DFT (PBEsol) run on Sr4Ti3O10:K,Ta (RP structure, 1 K_Sr and 1 Ta_Ti per 2 f.u.), lowest-energy arrangement among those sampled, no residual stress, space group C2, a ≤ b on the ideal RP lattice, single domain, 0 K, constant-strain conditions (remark: the same calculation in r2SCAN+rVV10 missed its lab check; the cell is polar, so this may be a frozen ferroelectric's response) finished: large-signal permittivity along b over ±1 MV/cm = 112, b-axis polarisation at 1 MV/cm relative to zero field = 9.80 μC cm⁻², energy stored per unit volume in a 1 MV/cm field parallel to b = 4.48 J/cm³
r2SCAN+rVV10 with PBEsol's Born charges and ε∞ run on (Ga + P)-doped rutile TiO2 (16-f.u. cell, Ti sites substituted with 1 Ga and 1 P), lowest-energy configuration found, relaxed to zero stress, space group P1, ideal rutile axes with a ≤ b, single domain at 0 K and constant strain (remark: this method missed its lab check; the rutile cell can't hold a distortion that may lower it; the cell is polar, so this may be a frozen ferroelectric's response; undoped rutile TiO2 comes out much too soft) finished: εr along c between E = −1 and +1 MV/cm = 149, change in c-axis polarization on applying 1 MV/cm along c with the stiffer polarity = 11.54 μC cm⁻², energy-storage density W at E = 1 MV/cm (E ∥ c, stiffer polarity) = 5.40 J/cm³, ΔPc at 1 MV/cm (E ∥ c, softer sense) = 14.60 μC cm⁻², stored energy density W at E = 1 MV/cm (E ∥ c, softer sense) = 6.43 J/cm³
DFT (PBEsol) run on Be-alloyed rock-salt CaO containing 8 Be in place of Ca per 16 formula units, one SQS supercell relaxed to zero stress, P1 symmetry, apc ≤ bpc ≤ cpc, monodomain, fixed-strain response at T = 0 K (remark: not checked against measurements; the rock-salt cell is probably only metastable; the rock-salt cell is partly reconstructed) finished: εr along c between E = −1 and +1 MV/cm = 12.5, induced polarization ΔPc (E ∥ c, 1 MV/cm) = 1.02 μC cm⁻², ESD at 1 MV/cm along c = 0.51 J/cm³
DFT (PBEsol) run on rock-salt MgO with 8 Be for Mg in 16 formula units, lowest arrangement found, stress-free, space group I41/a, pseudocubic axes a ≤ b ≤ c, single domain at 0 K and fixed strain (remark: not checked against measurements; the rock-salt cell is probably only metastable; the rock-salt cell is far from its ideal form; r2SCAN+rVV10 misses the rise in permittivity seen in real (Be,Mg)O films) finished: εr along c between E = −1 and +1 MV/cm = 8.83, induced polarization ΔPc (E ∥ c, 1 MV/cm) = 0.69 μC cm⁻², ESD at 1 MV/cm along c = 0.35 J/cm³
r2SCAN+rVV10 with PBEsol's Born charges and ε∞ run on rock-salt MgO with 1 Ge for Mg and 1 Mg vacancy in 16 formula units, lowest arrangement found, stress-free, space group I4/mmm, pseudocubic axes a ≤ b ≤ c, single domain at 0 K and fixed strain (remark: not checked against measurements; r2SCAN+rVV10 misses the rise in permittivity seen in real (Be,Mg)O films) finished: large-signal permittivity along b over ±1 MV/cm = 10.7, b-axis polarisation at 1 MV/cm relative to zero field = 0.86 μC cm⁻², energy stored per unit volume in a 1 MV/cm field parallel to b = 0.43 J/cm³
DFT-LDA run on Sr4Ti3O10:Ca (Ruddlesden-Popper structure, 1 Ca in place of Sr per 2 f.u.), stress-free, space group P1, the ideal Ruddlesden-Popper cell's axes a ≤ b, single domain at 0 K and fixed strain (remark: the same calculation in r2SCAN+rVV10 missed its lab check; the cell is polar, so this may be a frozen ferroelectric's response) finished: dielectric constant along a between fields of ±1 MV/cm = 127, polarization change ΔP along a under 1 MV/cm applied in the dielectrically stiffer sense = 10.55 μC cm⁻², a-axis stored energy density U at 1 MV/cm for the stiffer polarity = 4.59 J/cm³, induced polarization P_ind (1 MV/cm, E ∥ a, softer sense) = 11.74 μC cm⁻², volumetric energy density on charging to 1 MV cm⁻¹ in the dielectrically softer sense along a = 5.25 J/cm³
DFT (PBEsol) run on perovskite BaTiO3 with 1 Ca for Ba and 1 Zr for Ti in 8 formula units, one quasi-random cell, stress-free, space group R3m, pseudocubic axes a ≤ b ≤ c, single domain at 0 K and fixed strain (remark: the same calculation in r2SCAN+rVV10 missed its lab check; the cell is polar, so this may be a frozen ferroelectric's response) finished: εr along c between E = −1 and +1 MV/cm = 60.6, change in c-axis polarization on applying 1 MV/cm along c with the stiffer polarity = 4.60 μC cm⁻², energy-storage density W at E = 1 MV/cm (E ∥ c, stiffer polarity) = 2.22 J/cm³, ΔPc at 1 MV/cm (E ∥ c, softer sense) = 5.95 μC cm⁻², stored energy density W at E = 1 MV/cm (E ∥ c, softer sense) = 3.17 J/cm³